DFT results

- decomposition of adsorbed CHOH to adsorbed CH and adsorbed OH on the Ir(111) surface: harmonic transition-state theory on RPBE//rev-vdW-DF2 200 °C forward rate constant, log10(k/s⁻¹) 4.5, 300 °C forward rate constant, log10(k/s⁻¹) 5.9, 400 °C forward rate constant, log10(k/s⁻¹) 6.8, log10(k_rev/s⁻¹) at 300 °C, per site at unit coverages 5.7
- Ga-Zn-O in the amorphous phase (Ga:Zn at. ratio 5:1), H atom (neighbours Ga at 1.55 Å (which has 3 O), Zn at 1.93 Å (4 O), Zn at 2.15 Å (4 O); nearest O at 2.33 and 2.37 Å) at an O vacancy holding one H (charge -1; as H on metal; the missing O was bonded to 2 Ga and 2 Zn; nearest metals Ga at 1.4 Å, Ga at 1.7 Å, Ga at 2.1 Å, Ga at 3.0 Å and Ga at 3.6 Å): r2SCAN meta-GGA (remark: such values missed their lab check, which had only other elements; a learned potential made the glass; metals trap two of the electrons, and in HSE06 such forms are almost never as stable as charge +1) nuclear quadrupole coupling constant C_Q of ²H 0.085 MHz, asymmetry parameter η of the electric field gradient tensor 0.24
- a-SiO2 (4.1 OH/nm²), reaction O-[C3H9Si]* + MoF6 → O-MoF5* + [C3H9Si]F at a full inhibitor layer of (dimethylamino)trimethylsilane (bound by SiMe3(NMe2) + H* → SiC3H9* + C2H7N; 2.8 per nm²), 1.45 nm² cell, gas at 10 Pa: transition-state theory on HSE06-D3(BJ)//r2SCAN+rVV10 (remark: not checked against measurements; one patch of a glass that a learned potential made; the slab has a lower form; with estimated vibrations) Arrhenius Ea of the reaction from the adsorbed state at 400 °C 2.06 eV, log10 of the rate constant from the adsorbed state in s⁻¹ at 400 °C -3.1, common logarithm of the rate coefficient for the reverse process (per second) at 400 °C -3.1, log10 of the reactive sticking probability at 400 °C -16.7
- hydrogenated amorphous silicon carbide (SiC:H) with 42% H (modelled as Si40C44H60), reaction Si-C + H2O → Si-OH + H-C of one molecule with one Si-C bond, at one 1.9 Å bond picked for a low transition state, with the attacked Si bonded to 4 C, and the leaving C to 4 Si at angles of 86°, 121° and 122° to the bond: r2SCAN+rVV10 (remark: barely checked against measurements; the glass is a bond-switching model; probably about 0.2 eV too low, to judge by coupled cluster on molecules) saddle-point energy (isolated molecule + pristine glass taken as zero) 1.09 eV, ETS − E(lowest state of the molecule beside the bond) 1.40 eV
- gaseous GeH3(NH2)⁺, doublet, cation of: aminogermane: ωB97X-D3(BJ) Ge partial atomic charge (Hirshfeld) 0.52 e, charge from Hirshfeld population analysis on each terminal H bound to the central Ge 0.01 e, total Hirshfeld charge of the coordinated NH2 group 0.46 e, integrated spin density on the Ge atom (Hirshfeld partitioning) 0.04, min. Hirshfeld spin pop. per terminal H on central Ge 0.01, highest Hirshfeld spin population ρ_spin of an individual monatomic H ligand on the central Ge 0.04
- gaseous As(OH)3, name: trihydroxyarsine: binary-encounter-Bethe (BEB) theory on Hartree-Fock orbitals with an ωB97M-V threshold (remark: not checked against measurements) total cross section for ionization by electron impact at 12 eV 0.138 Å², total cross section for ionization by electron impact at 15 eV 0.589 Å², total cross section for ionization by electron impact at 20 eV 2.03 Å², total cross section for ionization by electron impact at 30 eV 4.63 Å², total cross section for ionization by electron impact at 50 eV 7.12 Å², total cross section for ionization by electron impact at 70 eV 7.96 Å²
- gaseous InHMeCl, name: chlorohydrido(methyl)indium: PBE0-D3(BJ)//ωB97X-D3(BJ) (remark: not checked against measurements) vertical ionization energy 9.91 eV, IP_ad 9.19 eV, vertical first electron affinity 0.21 eV, adiabatic electron affinity 0.94 eV, vertical detachment energy (VDE) of the anion 1.82 eV
- alpha-Al2O3 (R-3c), La on Al's site, charge +2, spin 1, about C1 symmetry, nucleus: Al with 5 O at 1.78 to 2.01 Å, 2.25 Å from the atom with the most spin, mean of 2 alike: HSE06 hybrid DFT (remark: the isotropic part lacks core polarization) ²⁷Al isotropic hyperfine coupling constant -10.0 MHz, axial part b of the aluminum-27 hyperfine interaction (A∥ = A_iso + 2b) -0.19 MHz